First-principles data

r2SCAN+rVV10 predicts that monoclinic PaMn₂Se₆ in C2/m has a Vzz(Mn) of 0.58 ×10²¹ V/m², a η of the EFG at Mn of 0.61, a modulus of the manganese nuclear quadrupole coupling e²Qq/h of 4.60 MHz and a highest Mn NQR frequency of 1.30 MHz.